Simulation summary

r2SCAN predicts that a (111)-oriented surface of CoGe$_{2}$Yb in Cmcm (nonmagnetic calculation) has an electron work function of 3.87 eV.

r2SCAN gives a (130)-oriented surface of In$_{2}$MgRh in Cmcm an electron work function of 3.94 eV.

r2SCAN+rVV10 predicts that the (10-11) surface of InSb2Se3S3 in P-31m has an electron work function of 5.19 eV.

r2SCAN predicts that a (012)-oriented surface of FeMn$_{3}$ in Pmmm has an electron work function of 4.46 eV.

PBEsol gives a (107)-oriented surface of Ni$_{3}$P$_{3}$Y in I4/mmm (nonmagnetic calculation) an electron work function of 4.25 eV.

r2SCAN+rVV10 predicts that a (151)-oriented surface of Ag$_{4}$Pd$_{2}$Sn in Cmmm has an electron work function of 4.50 eV.

r2SCAN gives a (310)-oriented surface of Si$_{7}$Tc$_{4}$Ti$_{4}$ in I4/mmm an electron work function of 4.38 eV.

r2SCAN predicts that a (411)-oriented surface of Ga$_{4}$Mn in Im$\bar{3}$m has an electron work function of 4.18 eV.

r2SCAN gives a (11$\bar{2}$0)-oriented surface of Pt$_{3}$RhSb$_{4}$ in P$\bar{3}$m1 an electron work function of 4.76 eV.

r2SCAN predicts that a (111)-oriented surface of BeMn$_{8}$Pt$_{7}$ in I4/mmm has an electron work function of 4.66 eV.

r2SCAN predicts that the (0001) surface of Hf3GeB4 in P-6m2 has an electron work function of 5.15 eV.

r2SCAN gives a (112)-oriented surface of AuPd in I4$_{1}$/amd an electron work function of 5.30 eV.